ScNi7 in P-6m2, neutral Ni vacancy (site 2 of 3), 24-atom cell by DFT (r2SCAN) => near-Fermi-level density of states (DOS, window half-width ≈ 0.4 eV) 1.063 states/eV per atom, spin polarisation near the Fermi level -61.83 %, total spin magnetic moment of the cell 8.941 μB, largest local magnetic moment (spin contribution) 0.641 μB
Co3Si in No. 194, iridium replacing silicon (IrSi), 1 in 6 by r2SCAN+SOC => near-Fermi-level density of states (DOS, window half-width ≈ 0.4 eV) 1.198 states/eV per atom
Ta4Mo3Ir in No. 47 by BLYP => near-Fermi-level density of states (DOS, window half-width ≈ 0.4 eV) 0.545 states/eV per atom
MgLuScB6 in P-6m2 by hybrid DFT (HSE06) => near-Fermi-level density of states (DOS, window half-width ≈ 0.4 eV) 0.157 states/eV per atom, shear modulus (VRH average) 181.2 GPa, isotropic Young's modulus in the Voigt–Reuss–Hill (VRH) scheme 406.3 GPa, maximum zone-centre vibrational frequency of the computational cell 822.6 cm⁻¹, Hill-averaged Poisson ratio 0.121, longitudinal acoustic velocity (polycrystalline average) 8.703 km/s
CoNi2Cu3Al6 in No. 65 by DFT (r2SCAN) => near-Fermi-level density of states (DOS, window half-width ≈ 0.4 eV) 0.273 states/eV per atom, spin polarisation near the Fermi level -10.85 %, largest local magnetic moment (spin contribution) 0.894 μB
MnCoFePt5Pd2Ni2 in No. 6 by hybrid DFT (HSE06) => near-Fermi-level density of states (DOS, window half-width ≈ 0.4 eV) 0.374 states/eV per atom, spin polarisation near the Fermi level -17.59 %, largest local magnetic moment (spin contribution) 4.062 μB
Ag3Al5 in No. 10 by DFT (r2SCAN) => near-Fermi-level density of states (DOS, window half-width ≈ 0.4 eV) 0.289 states/eV per atom
YPtAs in P63/mmc by r2SCAN+SOC => near-Fermi-level density of states (DOS, window half-width ≈ 0.4 eV) 0.250 states/eV per atom
Sr2MgRh4Ge3 in P-4m2, neutral Ge-on-Rh antisite (site 2 of 3), 30-atom cell by hybrid DFT (HSE06) => near-Fermi-level density of states (DOS, window half-width ≈ 0.4 eV) 0.358 states/eV per atom
Mn2Co4SnPb in P4/mmm by WC => near-Fermi-level density of states (DOS, window half-width ≈ 0.4 eV) 0.468 states/eV per atom, spin polarisation near the Fermi level 43.52 %, largest local magnetic moment (spin contribution) 3.143 μB, magnetocrystalline anisotropy energy (positive for an easy axis) -0.005 meV atom⁻¹, Ku -0.062 MJ/m³, orbital magnetic moment of the most magnetic element 0.034 μB
TaRu5Al4 in P-1, neutral Al vacancy (site 1 of 2), 30-atom cell by DFT (PBEsol) => near-Fermi-level density of states (DOS, window half-width ≈ 0.4 eV) 0.758 states/eV per atom
Y5NiPb3 in No. 193 by r2SCAN+rVV10 => near-Fermi-level density of states (DOS, window half-width ≈ 0.4 eV) 0.648 states/eV per atom
Ni2Ge in No. 194, bismuth replacing germanium (BiGe), 1 in 12 by hybrid DFT (HSE06) => near-Fermi-level density of states (DOS, window half-width ≈ 0.4 eV) 0.396 states/eV per atom
Ba2MgAl3Ge4 in No. 115, neutral germanium-site vacancy (VGe) (site 3 of 3), 30-atom cell by MS-PBEl => near-Fermi-level density of states (DOS, window half-width ≈ 0.4 eV) 0.318 states/eV per atom
Sc2Ir5B2Si in P4/mbm, neutral B vacancy, 40-atom cell by hybrid DFT (HSE06) => near-Fermi-level density of states (DOS, window half-width ≈ 0.4 eV) 0.168 states/eV per atom
V3SiC in No. 63 by hybrid DFT (HSE06) => near-Fermi-level density of states (DOS, window half-width ≈ 0.4 eV) 0.407 states/eV per atom
ordered Hf1.5Ti1.5CN2 in No. 156, tungsten replacing hafnium (WHf) (site 3 of 3), 1 in 12 by MS0 => near-Fermi-level density of states (DOS, window half-width ≈ 0.4 eV) 0.307 states/eV per atom
HfZr5N3 in No. 65, neutral zirconium-site vacancy (VZr) (site 2 of 4), 36-atom cell by HSE12s => near-Fermi-level density of states (DOS, window half-width ≈ 0.4 eV) 0.450 states/eV per atom
rutile IrO2, carbon replacing oxygen (CO), 6.25% C by hybrid DFT (HSE06) => near-Fermi-level density of states (DOS, window half-width ≈ 0.4 eV) 0.311 states/eV per atom
Hf3Pt2NiAl3 in No. 157, neutral platinum-site vacancy (VPt), 27-atom cell by DFT (PBEsol) => near-Fermi-level density of states (DOS, window half-width ≈ 0.4 eV) 0.413 states/eV per atom
La2Cu2O5 in No. 55, yttrium replacing lanthanum (YLa), 1 in 8 by DFT (r2SCAN) => near-Fermi-level density of states (DOS, window half-width ≈ 0.4 eV) 0.241 states/eV per atom
NbSi4C5 in No. 119, neutral silicon on the niobium site (SiNb), 50-atom cell by r2SCAN+rVV10 (remark: doubtful: the cells may differ in a second way, such as a distortion that only some of them made, so their differences needn't come from the stated change) => near-Fermi-level density of states (DOS, window half-width ≈ 0.4 eV) 0.137 states/eV per atom
Au3GaAl2 in No. 11, neutral aluminum self-interstitial (Al_i), 24-atom cell by rMS-RPBEl => near-Fermi-level density of states (DOS, window half-width ≈ 0.4 eV) 0.231 states/eV per atom
NdIrSi3 in No. 107 by HISS => near-Fermi-level density of states (DOS, window half-width ≈ 0.4 eV) 0.219 states/eV per atom, spin polarisation near the Fermi level 0.35 %, largest local magnetic moment (spin contribution) 3.016 μB